Formula	Symmetry	Case	Functional	Density of states N(E) averaged over approximately E<sub>F</sub> ± 0.2 eV [states/eV per atom]	Energy difference ΔE with respect to the unstrained lattice [meV atom⁻¹]	Applied uniaxial stress (σ > 0 for tension) [GPa]
VNb<sub>3</sub>	No. 63	-1% uniaxial deformation along [001]	GGA-PBEsol	1.480	1.038	-1.816